{"formula": "Si-H/NH-terminated β-Si3N4(0001) (6.0 and 6.0 nm⁻², respectively)", "case": "reaction N-H* + RuCp2 → N-Ru(C5H5)* + CpH (RuCp2 = bis(cyclopentadienyl)ruthenium), 1.50 nm² supercell, gas pressure 10 Pa", "xc": "transition-state theory on optB88-vdW//r2SCAN+rVV10", "remark": "r2SCAN+rVV10 missed its lab check on sticking probabilities; with estimated vibrations", "log10 of the rate constant of the reaction from the adsorbed state in s⁻¹ (250 °C)": -14.8}
{"formula": "amorphous HfO2 with 6.7 OH per nm²", "case": "reaction HfCl4 → HfCl3* + Cl* at a full inhibitor layer of phenylphosphonic acid (bound by PhPO3H2 + OH* → PC6H5O3* + H* + H2O; 3.3 per nm²), less one molecule per cell,, 1.19 nm² cell", "xc": "HSE06-D3(BJ)//r2SCAN+rVV10", "remark": "not checked against measurements; one patch of a glass that a learned potential made", "transition-state energy (relative to the separated reactants) [eV]": -0.85, "activation barrier (from the adsorbed state) [eV]": 0.80, "shift of the transition-state energy by the inhibitor (inhibited less uninhibited surface, each at its best site) [eV]": 1.52}
{"formula": "clean Cu(111) surface", "case": "reaction Ru(PhEt)(Et-chd) → Ru(PhEt)* + Et-chd* (Ru(PhEt)(Et-chd) = (1-ethyl-1,4-cyclohexadiene)(ethylbenzene)ruthenium) at a full inhibitor layer of butanethiol (bound by BuSH → C4H9S* + ½ H2; 6.1 per nm²), 1.48 nm² supercell, gas pressure 10 Pa", "xc": "transition-state theory on rev-vdW-DF2//r2SCAN+rVV10", "remark": "not checked against measurements; a structure isn't fully relaxed; a surface atom is drawn up, over an unknown barrier; from a constrained structure, not a true saddle; its electronic state is in doubt; with estimated vibrations", "log10 of the rate constant of the reaction from the adsorbed state in s⁻¹ (250 °C)": -29.0}
{"formula": "methylated a-SiO2 slab modeling SiOCH, bearing 2.8 Si-CH3 groups and 1.4 OH groups per nm²", "case": "reaction O-[C3H9Si]* + Co(iPr-amd)2 → O-Co(iPr-amd)* + [C3H9Si]iPr-amd (Co(iPr-amd)2 = bis(N,N'-diisopropylacetamidinato)cobalt) at a full inhibitor layer of (dimethylamino)trimethylsilane (bound by SiMe3(NMe2) + H* → SiC3H9* + C2H7N; 0.7 per nm²), 1.45 nm² supercell, gas pressure 10 Pa", "xc": "transition-state theory on HSE06-D3(BJ)//r2SCAN+rVV10", "remark": "not checked against measurements; one patch of a glass that a learned potential made; the slab may have a lower form; with estimated vibrations", "log10 of the rate constant of the reaction from the adsorbed state in s⁻¹ (250 °C)": -12.3}
{"formula": "clean W(110) surface", "case": "reaction Hf(MeCp)2Me(OMe) → C14H19HfO* + H* (by C-H scission; Hf(MeCp)2Me(OMe) = methoxo(methyl)bis(methylcyclopentadienyl)hafnium) at a full inhibitor layer of aniline (bound by aniline → C6H6N* + ½ H2; 2.7 per nm²), slab cell with a surface area of 1.48 nm²", "xc": "r2SCAN+rVV10", "Bader charge of the reacting C atom at the transition state [e]": 0.43, "Bader charge of the reacting H atom at the transition state [e]": -0.16}
{"formula": "pristine TiN(100)", "case": "reaction Ru(EtCp)2 → C14H17Ru* + H* (by C-H scission, on the surface's metal atoms; Ru(EtCp)2 = bis(ethylcyclopentadienyl)ruthenium) at a full inhibitor layer of 1-octanethiol (bound by OctSH → C8H17S* + ½ H2; 5.6 per nm²), 1.78 nm² supercell, gas pressure 10 Pa", "xc": "transition-state theory on optB88-vdW//r2SCAN+rVV10", "remark": "not checked against measurements; from a constrained structure, not a true saddle; with estimated vibrations", "log10 of the reaction probability per collision (250 °C)": -66.9}
{"formula": "amorphous MoO3 with 4.1 OH per nm² (a model of molybdenum's native oxide), carrying the product of Ru(dmbd)(CO)3 → Ru(dmbd)(CO)2* + CO", "case": "reaction Ru(dmbd)(CO)2* + H2 → Ru(dmbd)(CO)(H2)* + CO, 1.46 nm² cell, gas at 10 Pa", "xc": "transition-state theory on rev-vdW-DF2//r2SCAN+rVV10", "remark": "not checked against measurements; from a constrained structure, not a true saddle; its electronic state is in doubt; one patch of a glass that a learned potential made; the precursor's own reaction is doubtful; with estimated vibrations", "log10 of the net rate per site in s⁻¹, ignoring competing reactions (150 °C)": -13.6, "log10 of the net rate per site in s⁻¹, ignoring competing reactions (250 °C)": -10.3, "log10 of the net rate per site in s⁻¹, ignoring competing reactions (350 °C)": -8.0, "log10 of the net rate per site in s⁻¹, ignoring competing reactions (450 °C)": -6.3}
{"formula": "bare Ru(0001)", "case": "reaction Ru(tmm)(CO)3 → Ru(tmm)(CO)2* + CO* (Ru(tmm)(CO)3 = tricarbonyl(trimethylenemethane)ruthenium) at a full inhibitor layer of 1,3-diisopropylimidazol-2-ylidene (bound by IiPr → C9H15N2* + ½ H2; 1.9 per nm²), less one molecule per cell,, 1.57 nm² cell, gas at 10 Pa", "xc": "transition-state theory on r2SCAN+rVV10", "remark": "not checked against measurements; a higher saddle may lie on the way; with estimated vibrations", "log10 of the prefactor of the reaction from the adsorbed state in s⁻¹ (250 °C)": 13.1, "log10 of the rate constant of the reaction from the adsorbed state in s⁻¹ (250 °C)": 12.1}
{"formula": "bare cubic TaN(100), distorted", "case": "reaction MoOF4 → MoF4* + O*, 1.54 nm² cell", "xc": "r2SCAN+rVV10", "remark": "a structure isn't fully relaxed; the ideal slab's distortion is peculiar to this cell", "Mo-O distance at the transition state (a bond that the reaction breaks) [Å]": 3.15, "lower bound on the transition state's imaginary frequency [cm-1]": 134, "zero-point correction to the transition-state energy (relative to the separated reactants) [eV]": 0.00}
{"formula": "clean Rh(111) surface", "case": "RuO4 adsorbed, slab cell with a surface area of 0.99 nm²", "xc": "transition-state theory on r2SCAN+rVV10", "remark": "a bond of the adsorbed molecule is much longer than in the gas; r2SCAN+rVV10's magnetism here may be an artefact", "Arrhenius activation energy of molecular desorption (250 °C) [eV]": 3.45, "log10 of the prefactor of molecular desorption in s⁻¹ (250 °C)": 17.1, "log10 of the rate constant of molecular desorption in s⁻¹ (150 °C)": -24.1, "log10 of the rate constant of molecular desorption in s⁻¹ (250 °C)": -16.2, "log10 of the rate constant of molecular desorption in s⁻¹ (350 °C)": -10.9, "log10 of the rate constant of molecular desorption in s⁻¹ (450 °C)": -7.0}
{"formula": "Si(100)-(2×1), with one OH and one H on each dimer, and every OH on the same side of the row", "case": "reaction Si-H* + Ru(dmbd)(CO)3 → Si-Ru(CO)3(dmbd·H)* (Ru(dmbd)(CO)3 = tricarbonyl(2,3-dimethylbutadiene)ruthenium), 1.18 nm² cell", "xc": "HSE06-D3(BJ)//r2SCAN+rVV10", "remark": "not checked against measurements", "reaction energy (from the separated reactants to the adsorbed products) [eV]": -0.60}
{"formula": "amorphous WO3 with 4.1 OH per nm² (a model of tungsten's native oxide), carrying the product of O-H* + Ru(EtCp)(NC4H4) → O-Ru(EtCp)* + pyrrole", "case": "reaction Ru(EtCp)* + H2 → RuH* + EtCpH, slab cell with a surface area of 1.46 nm²", "xc": "optB88-vdW//r2SCAN+rVV10", "remark": "not checked against measurements; a lower path may exist; includes a rearrangement of the surface; one patch of a glass that a learned potential made; the reference surface relaxed to a lower form", "activation barrier (from the adsorbed state) [eV]": 1.34}